crystal & symmetry & system & method & result \\
\hline
cubic MoCr(110) & Pm-3m & slab thickness = 8.4 Å & HSE12s & electron work function 4.8 eV \\
tetragonal YCrO4(110) & I41/amd & slab thickness = 10.0 Å & BLYP & density of states within about 0.2 eV of the Fermi energy 0.567 states/eV per atom; electron spin polarization in an energy window around EF 99.72 %; maximum local spin moment 1.281 μ_B \\
tetragonal In3S4 & I41/amd & Ga substitutional on In (6-fold site), 1-in-12 replacement & HSE06 hybrid DFT & density of states within about 0.4 eV of the Fermi energy 0.274 states/eV per atom \\
tetragonal CoCu3Al4(110) & P4/mmm & slab thickness = 4.1 Å & r2SCAN meta-GGA & electron work function 4.6 eV \\